DFT results

* LiFePuO6 (P4_2nm, No. 102): r2SCAN shifted to the HSE06 gap refractive index for 589 nm light polarised normal to the c axis 2.97, refractive index nc at 589 nm 3.04
* Tl2MnPuCl8 (P2/m, No. 10): r2SCAN+U+rVV10 shifted to the HSE06 gap n(589 nm) at 21° from the a axis 1.80, refractive index along the b axis at 589 nm 1.89, refractive index (589 nm, 22° from c) 2.06